B-Ta2O5 (C2/c), W on Ta's site by DD-RSH-CAM -> zero phonon line (hole capture at charge 0) 4.16 eV, relaxation energy (hole capture at charge 0) 1.09 eV, mean phonon energy (hole capture at charge 0) 93 meV, lower bound on the Huang Rhys factor (hole capture at charge 0) 11.7, classical barrier to nonradiative capture (hole capture at charge 0) 2.16 eV, emission peak if radiative (hole capture at charge 0) 3.07 eV
anatase O2Ti, K at an interstitial site by DD-RSH-CAM (remark: a lower state may be missing; this method missed its lab check on levels) -> zero phonon line (hole capture at charge 0) 4.21 eV, relaxation energy (hole capture at charge 0) 1.02 eV, mean phonon energy (hole capture at charge 0) 87 meV, lower bound on the Huang Rhys factor (hole capture at charge 0) 11.7, classical barrier to nonradiative capture (hole capture at charge 0) 2.49 eV, emission peak if radiative (hole capture at charge 0) 3.19 eV